{"formula": "adsorbed AlH2(CH3) on Al-terminated RuAl(100)", "xc": "r2SCAN+rVV10//rev-vdW-DF2", "remark": "the same calculation in rev-vdW-DF2 missed its lab check on binding energies", "adsorption Gibbs free energy ΔG_ads(T, p) at T = 200 °C and p = 10 Pa, harmonic approximation [eV]": -1.28, "adsorption Gibbs free energy ΔG_ads(T, p) at T = 300 °C and p = 10 Pa, harmonic approximation [eV]": -1.01, "adsorption Gibbs free energy ΔG_ads(T, p) at T = 400 °C and p = 10 Pa, harmonic approximation [eV]": -0.74}
{"formula": "NH3 adsorbed on the Ir(111) surface", "xc": "rev-vdW-DF2", "remark": "this method missed its lab check on binding energies", "adsorption Gibbs free energy ΔG_ads(T, p) at T = 200 °C and p = 10 Pa, harmonic approximation [eV]": -0.14, "adsorption Gibbs free energy ΔG_ads(T, p) at T = 300 °C and p = 10 Pa, harmonic approximation [eV]": 0.08, "adsorption Gibbs free energy ΔG_ads(T, p) at T = 400 °C and p = 10 Pa, harmonic approximation [eV]": 0.30}